{"compound": "Hf2N2Se", "space_group": "P-3m1", "method": "RPA@r²SCAN", "ΔE_f [eV/atom]": -1.76}
{"compound": "Al4P3As", "space_group": "R3m", "method": "GGA-PBEsol", "ΔE_f [eV/atom]": -0.53}
{"compound": "Ti4InC2S", "space_group": "P-6m2", "method": "r²SCAN+rVV10", "ΔE_f [eV/atom]": -1.18}
{"compound": "iron cobalt germanide FeCo4Ge3", "space_group": "P4/mmm", "method": "rev-vdW-DF2", "remark": "doubtful: it includes the strain energy of another functional's geometry", "ΔE_f [eV/atom]": -0.04}
{"compound": "InAl3N3P", "space_group": "P3m1", "method": "LDA", "ΔE_f [eV/atom]": -0.86}
{"compound": "molybdenum vanadium tantalum carbide MoV2TaC4", "space_group": "Pmm2", "method": "r²SCAN", "ΔE_f [eV/atom]": -0.44}
{"compound": "AgInSe2O8", "space_group": "C2/m", "method": "r²SCAN", "ΔE_f [eV/atom]": -0.88}
{"compound": "magnesium copper antimonide Mg2Cu3Sb", "space_group": "P-3m1", "method": "r²SCAN+SOC", "ΔE_f [eV/atom]": 0.02}
{"compound": "CdSiAsP", "space_group": "I212121", "method": "optB86b-vdW", "ΔE_f [eV/atom]": -0.13}
{"compound": "rubidium copper gold oxide Rb2CuAuO4", "space_group": "Amm2", "method": "MACE-MPA-0+D3(BJ) (machine-learned potential)", "ΔE_f [eV/atom]": -1.02}
{"compound": "Ba2SH2", "space_group": "P-3m1", "method": "RPA@r²SCAN", "ΔE_f [eV/atom]": -1.35}
{"compound": "cesium cadmium arsenide CsCdAs", "space_group": "P4/nmm", "method": "LDA", "remark": "doubtful: it includes the strain energy of another functional's geometry", "ΔE_f [eV/atom]": -0.52}
{"compound": "magnesium cadmium zinc sulfide Mg2Cd3ZnS6", "space_group": "P-4m2", "method": "r²SCAN", "ΔE_f [eV/atom]": -1.13}
{"compound": "silica", "space_group": "C2/m", "measured": "SiO2 (α): formation enthalpy = -910.7 kJ/mol (single crystal, 298.15 K, calorimetry)", "method": "r²SCAN", "ΔE_f [eV/atom]": -2.83}
{"compound": "In6As2PSb3", "space_group": "C2/m", "method": "r²SCAN", "ΔE_f [eV/atom]": -0.08}
{"compound": "Ti3Mo3Au2", "space_group": "R32", "method": "HSE", "remark": "doubtful: it includes the strain energy of another functional's geometry", "ΔE_f [eV/atom]": -0.14}